Computed values

With r²SCAN, we obtain for the Ca₂AlSbO₆(010) surface [P2₁/c] (terminated by 2 O, with Ca beneath, from the bulk band edges) an electron affinity of 3.05 eV.
With HSE06, we obtain for the (01-12) surface of FeGaF6 [R-3] (ending in half a plane of F over 2 F, FeGa, 2 F and 2 F, from the bulk band edges) an electron affinity of 6.61 eV.
With HSE06, we obtain for the (101) surface of Ba(OH)Br (barium hydroxybromide) [Pnma] (Br-terminated, with H beneath, from the bulk band edges) an electron affinity of 1.20 eV.
Calculations on the Al₄CON₂(102) surface [I4̄2m] (Al₄CON₂-terminated, with Al₄CON₂ beneath, from the bulk band edges) with r²SCAN yield an electron affinity of 3.14 eV.